{"formula": "tetragonal Sc2Ni2Sn", "sg": "P4/mbm, no. 127", "case": "(100)-oriented surface, 3.6 Å slab", "xc": "PW91", "near-Fermi-level density of states (DOS, window half-width ≈ 0.2 eV) [states/eV per atom]": 0.750}
{"formula": "orthorhombic HfTiSi4", "sg": "Amm2, no. 38", "case": "(010)-oriented surface, 7.2 Å slab", "xc": "PBEsol", "near-Fermi-level density of states (DOS, window half-width ≈ 0.2 eV) [states/eV per atom]": 0.657}
{"formula": "SrPtIn2", "sg": "Cmcm", "case": "(001) surface, 11.8 Å film", "xc": "PBEsol", "remark": "doubtful", "near-Fermi-level density of states (DOS, window half-width ≈ 0.2 eV) [states/eV per atom]": 0.537}
{"formula": "tetragonal CeRh2P2", "sg": "P4/nmm, no. 129", "xc": "MS2", "near-Fermi-level density of states (DOS, window half-width ≈ 0.2 eV) [states/eV per atom]": 0.749}
{"formula": "monoclinic PdNi3Si4", "sg": "P21/m, no. 11", "case": "(010)-oriented surface, 6.8 Å slab", "xc": "r2SCAN", "near-Fermi-level density of states (DOS, window half-width ≈ 0.2 eV) [states/eV per atom]": 0.338}
{"formula": "orthorhombic FeCo2NiB2", "sg": "Fmm2, no. 42", "xc": "BLYP", "near-Fermi-level density of states (DOS, window half-width ≈ 0.2 eV) [states/eV per atom]": 0.997, "degree of spin polarisation around EF [%]": -48.47, "highest spin moment of any atom [μ_B]": 2.016}
{"formula": "orthorhombic HfVB2", "sg": "Pmn21, no. 31", "xc": "PBEsol", "near-Fermi-level density of states (DOS, window half-width ≈ 0.2 eV) [states/eV per atom]": 0.414}
{"formula": "C40 vanadium disilicide", "xc": "r2SCAN", "near-Fermi-level density of states (DOS, window half-width ≈ 0.2 eV) [states/eV per atom]": 0.548}
{"formula": "copper monoxide (CuO)", "case": "film, in (101) orientation,, around 8 Å in thickness", "xc": "AM05", "near-Fermi-level density of states (DOS, window half-width ≈ 0.2 eV) [states/eV per atom]": 0.668}
{"formula": "titanium monosilicide (TiSi)", "case": "film, in (010) orientation,, thickness ≈ 13 Å, Hf substituted for the outermost Ti", "xc": "LDA (VWN)", "near-Fermi-level density of states (DOS, window half-width ≈ 0.2 eV) [states/eV per atom]": 0.627}
{"formula": "layered LiMoO2", "sg": "R-3m", "case": "(11-20) surface, 8.3 Å film", "xc": "PBEsol", "near-Fermi-level density of states (DOS, window half-width ≈ 0.2 eV) [states/eV per atom]": 0.331}
{"formula": "CSi3", "sg": "R3m", "case": "(11-20) surface, 4.9 Å film", "xc": "PBEsol", "near-Fermi-level density of states (DOS, window half-width ≈ 0.2 eV) [states/eV per atom]": 0.360}
{"formula": "tetragonal ferrous selenide (FeSe)", "sg": "P4/nmm, no. 129", "case": "two-dimensional (2D) nanosheet, 2-layer-thick film", "xc": "LDA", "remark": "doubtful", "near-Fermi-level density of states (DOS, window half-width ≈ 0.2 eV) [states/eV per atom]": 0.742}
{"formula": "W3Mo", "sg": "Immm", "case": "(010) surface, 8.9 Å film", "xc": "PBEsol", "near-Fermi-level density of states (DOS, window half-width ≈ 0.2 eV) [states/eV per atom]": 0.768}
{"formula": "trigonal TiSSe", "sg": "P3m1, no. 156", "case": "two-dimensional (2D) nanosheet, 4-layer-thick film", "xc": "PBEsol", "near-Fermi-level density of states (DOS, window half-width ≈ 0.2 eV) [states/eV per atom]": 0.254}
{"formula": "rock-salt titanium(III) nitride", "sg": "Fm-3m, no. 225", "case": "(110)-oriented surface, 4.5 Å slab", "xc": "PBEsol", "near-Fermi-level density of states (DOS, window half-width ≈ 0.2 eV) [states/eV per atom]": 0.537}
{"formula": "PtAu", "sg": "R-3m", "case": "(10-10) surface, 4.1 Å film", "xc": "PBE", "near-Fermi-level density of states (DOS, window half-width ≈ 0.2 eV) [states/eV per atom]": 0.944}
{"formula": "L10 NiCu", "sg": "P4/mmm, no. 123", "case": "(110)-oriented surface, 7.0 Å slab", "xc": "PBEsol", "near-Fermi-level density of states (DOS, window half-width ≈ 0.2 eV) [states/eV per atom]": 1.643}
{"formula": "orthorhombic CoNiGe2", "sg": "Pmn21, no. 31", "case": "(010)-oriented surface, 10.5 Å slab", "xc": "PBEsol", "near-Fermi-level density of states (DOS, window half-width ≈ 0.2 eV) [states/eV per atom]": 0.801}
{"formula": "rhombohedral Ti3O2", "sg": "R-3c, no. 167", "xc": "PBE", "remark": "doubtful", "near-Fermi-level density of states (DOS, window half-width ≈ 0.2 eV) [states/eV per atom]": 0.315}
{"formula": "tetragonal RhPt", "sg": "P4/mmm, no. 123", "case": "(101)-oriented surface, 15.8 Å slab", "xc": "LDA", "near-Fermi-level density of states (DOS, window half-width ≈ 0.2 eV) [states/eV per atom]": 1.906}
{"formula": "rhombohedral SnSiGe2", "sg": "R3m, no. 160", "xc": "LDA", "remark": "doubtful", "near-Fermi-level density of states (DOS, window half-width ≈ 0.2 eV) [states/eV per atom]": 0.065}
{"formula": "hR3-calcium disilicide", "case": "(11-20)-oriented surface, 5.7 Å slab", "xc": "vdW-DF", "near-Fermi-level density of states (DOS, window half-width ≈ 0.2 eV) [states/eV per atom]": 0.764}
{"formula": "orthorhombic titanium(III) oxide chloride (TiOCl)", "sg": "Pmmn, no. 59", "case": "two-dimensional (2D) nanosheet, 2-layer-thick film", "xc": "rev-vdW-DF2", "near-Fermi-level density of states (DOS, window half-width ≈ 0.2 eV) [states/eV per atom]": 0.505}
{"formula": "bcc elemental iron", "sg": "Im-3m, no. 229", "case": "(110)-oriented surface, 13.8 Å slab", "xc": "LDA", "near-Fermi-level density of states (DOS, window half-width ≈ 0.2 eV) [states/eV per atom]": 1.062, "degree of spin polarisation around EF [%]": 24.30, "highest spin moment of any atom [μ_B]": 2.496}
{"formula": "CoCuAl2", "sg": "P4/mmm", "case": "(110) surface, 10.2 Å film", "xc": "PBE", "near-Fermi-level density of states (DOS, window half-width ≈ 0.2 eV) [states/eV per atom]": 0.445, "highest spin moment of any atom [μ_B]": 0.622}
{"formula": "orthorhombic Ag2CuAl2", "sg": "Immm, no. 71", "case": "(010)-oriented surface, 7.8 Å slab", "xc": "PBE", "near-Fermi-level density of states (DOS, window half-width ≈ 0.2 eV) [states/eV per atom]": 0.398}
{"formula": "rock-salt LaS", "sg": "Fm-3m", "case": "(001) surface, 5.8 Å film", "xc": "PBE+SOC", "near-Fermi-level density of states (DOS, window half-width ≈ 0.2 eV) [states/eV per atom]": 0.449}
{"formula": "GeNiSi", "case": "film, in (110) orientation,, thickness ≈ 8 Å, V substituted for the outermost Si", "xc": "AM05", "near-Fermi-level density of states (DOS, window half-width ≈ 0.2 eV) [states/eV per atom]": 0.603, "degree of spin polarisation around EF [%]": 32.86, "highest spin moment of any atom [μ_B]": 1.655}
{"formula": "cubic metallic lithium (Li)", "sg": "Im-3m, no. 229", "case": "(110)-oriented surface, 7.3 Å slab", "xc": "r2SCAN", "near-Fermi-level density of states (DOS, window half-width ≈ 0.2 eV) [states/eV per atom]": 0.479}
{"formula": "monoclinic InAl6", "sg": "C2/m, no. 12", "case": "(100)-oriented surface, 14.2 Å slab", "xc": "PBE+D2", "near-Fermi-level density of states (DOS, window half-width ≈ 0.2 eV) [states/eV per atom]": 0.440}
{"formula": "TiSnS2Se2", "sg": "P2/m", "xc": "LDA", "near-Fermi-level density of states (DOS, window half-width ≈ 0.2 eV) [states/eV per atom]": 0.267}